Task: estimate the ωB97X-D3(BJ) result for the gas-phase reaction Mo(cyclo[CH2CHCHCHCHCHCH])(CO)2 + C6H5OH → MoH(cyclo[CH2CHCHCHCHCHCH])(OC6H5)(CO)2 (second reactant: a molecular model of a phenolic hydroxyl; surface modeled: an oxidised carbon mask, or a resist).
Answer: ΔS‡(298 K, 1 bar) relative to separated reactants on the singlet surface -188.9 J/(mol K) and zero-point energy correction to the activation enthalpy from separated reactants (singlet pathway) -9.1 kJ/mol

Task: estimate the r²SCAN result for an O atom (bonded to 1 In and 2 Ga; 3.32 Å from the defect) at an O vacancy (charge +2; the missing O was bonded to 4 In; nearest metals In at 2.0 Å, In at 2.2 Å, In at 2.5 Å, Ga at 3.2 Å and In at 3.5 Å) in a-InGaO (In:Ga = 1:2) (remark: such values missed their lab check; a learned potential made the glass; includes a lasting rearrangement of the glass; the sign means little, as η is near 1).
Answer: ¹⁷O QCC (C_Q) 4.29 MHz and asymmetry parameter η of the electric field gradient tensor 0.94

Q: What does LAK give for interstitial H in a stack of monoclinic ZrO2(010) between TiN(001) electrodes with 5.5 more O per nm² (2.0 Å from the electrode's outer plane at interface 1, 9.2×10¹³ per cm²) (remark: one site in one model; not checked against measurements)?
A: The E^f at E_F of the metal electrode, vs. H2 molecules is 0.19 eV.

Task: estimate the B2GP-PLYP-D3(BJ)//ωB97X-D3(BJ) result for the gas-phase ion-pair formation e⁻ + RhS2 → RhS⁺ + S⁻ + e⁻ (remark: not checked against measurements; a ground state's spin is unsure; a species has a lower, rearranged form).
Answer: thermodynamic threshold (T = 0 K) 9.94 eV

Task: estimate the HSE06 on r2SCAN geometries result for an In atom (bonded to 6 O; 2.49 Å from the defect) at interstitial H (charge +1; as a hydroxyl; nearest metals Zn at 2.4 Å, Zn at 2.4 Å, In at 2.5 Å, Zn at 2.8 Å and In at 2.9 Å) in amorphous In-Ga-Zn-O (In:Ga:Zn = 5:1:6) (remark: such values missed their lab check, which had only other elements; a learned potential made the glass).
Answer: ¹¹⁵In quadrupolar coupling constant C_Q 296 MHz

Q: What does optB88-vdW//rev-vdW-DF2 give for SiClF3 on the Co/Si-terminated (100) surface of CoSi (remark: the same calculation in rev-vdW-DF2 missed its lab check)?
A: The E_ad (negative = bound) is -0.48 eV and the formation energy with HF(g), SiH4(g), HCl(g) and H2(g) as reference species is -5.30 eV.

Q: What does LAK on r2SCAN geometries give for a Ga atom (bonded to 4 O; 3.04 Å from the defect) at interstitial H (charge +1; as a hydroxyl; nearest metals In at 2.3 Å, Zn at 2.4 Å, Zn at 2.4 Å, Ga at 2.7 Å and In at 2.8 Å) in non-crystalline InGaZnO4 formed by cooling at 3 kelvin per picosecond (remark: such values missed their lab check; a learned potential made the glass; includes a lasting rearrangement of the glass)?
A: The NQCC C_Q for Ga-71 is -25.9 MHz.

Task: estimate the HSE06 on r2SCAN+rVV10 geometries result for a SrTiO3/CaZrO3 superlattice (perovskite structure, (111) orientation) (period of 1 + 1 cation planes, relaxed to zero stress, Pc symmetry) (remark: not checked against measurements).
Answer: theoretical bandgap 4.5 eV

Task: estimate the ωB97M-V//ωB97X-D3(BJ) result for the gas-phase electron-impact dissociative ionization W(OH)2 + e⁻ → OH⁺ + W(OH) + 2e⁻ (remark: not checked against measurements; a ground state's spin is unsure).
Answer: thermodynamic threshold (T = 0 K) 18.41 eV

Q: What does B2GP-PLYP-D3(BJ)//ωB97X-D3(BJ) give for the gas-phase dissociative ionization e⁻ + In(MeCp)Me2 → In(MeCp)Me + CH3⁺ + 2 e⁻ (remark: not checked against measurements)?
A: The thermodynamic threshold (T = 0 K) is 12.21 eV.

Q: What does PBEsol on rescaled r2SCAN geometries give for a free-standing 1.75 nm thick (110) film of Rh [Fm-3m] (13 atomic layers, 300 K, current along [1-10]) (remark: not checked against measurements; functionals differ widely on its moments)?
A: The G_ball/W is 37.6 G₀/nm, the Sharvin conductance per unit area is 1.68 ×10¹⁵ S/m², the area-normalized ballistic conductance relative to bulk is 0.721 and the σ/σ_bulk in the constant relaxation time approximation with τ = τ_bulk is 0.564.

Q: What does GGA-PBEsol give for interstitial Al in PtAl2 [Fm-3m] (remark: the same calculation in r2SCAN missed its lab check on diffusion in compounds)?
A: The diffusion barrier is 1.29 eV and the Q (formation plus migration), stoichiometric crystal at 300 °C is 1.65 eV.

Task: estimate the HSE06 result for B on Si's site next to P on Si's site in α-quartz SiO2 [P3221] (charge -1, spin 1/2, about C1 symmetry, nucleus: O with 1 B at 1.46 Å and 1 Si at 1.59 Å, 3.82 Å from the atom with the most spin) (remark: this charge is never the stable one).
Answer: ¹⁷O Fermi contact term -6.16 MHz, electron–nuclear dipolar coupling constant T for ¹⁷O (A∥ = A_iso + 2T) -2.29 MHz, eQV_zz/h at the ¹⁷O nucleus -5.89 MHz, η_Q 0.30, spin-up minus spin-down electron count in the atom's Voronoi cell 0.013 electrons and spin-up minus spin-down s occupation in the atom's PAW sphere 0.001 electrons

Task: estimate the r2SCAN+rVV10 result for tetragonal (P42/nmc) Hf0.5Zr0.5O2 with Ca on 3.12% of the cation sites and compensating vacancies on 1.56% of the O sites (clamped to the polar phase's (111) plane at 0% biaxial strain, in its own lowest orientation, one quasi-random Zr16Hf15CaO63 cell).
Answer: mean Bader net atomic charge on calcium 1.58 e, mean Bader net atomic charge on hafnium 2.73 e, mean Bader net atomic charge on zirconium 2.70 e and mean Bader net atomic charge on oxygen -1.36 e

Q: What does PW6B95-D3(BJ)//ωB97X-D3(BJ) give for the gas-phase reaction Si(CH3)3(OCH3) + Si(NH2)(OSiH3)3 → Si(CH3)3(NHSi(OSiH3)3) + CH3OH (second reactant: a molecular model of an amino group on oxide; surface modeled: silicon oxynitride) (remark: not checked against measurements)?
A: The enthalpy change from reactants to products at 298 K is 26.5 kJ/mol.

Q: What does r2SCAN with semicore states give for an O atom (bonded to 1 In and 2 Zn at 1.90 to 2.10 Å) in amorphous In-Ga-Zn-O (In:Ga:Zn = 1:1:4) (non-defective cell, melt-quench realization 1) (remark: such values missed their lab check; a learned potential made the glass)?
A: The ¹⁷O QCC (C_Q) is 3.58 MHz.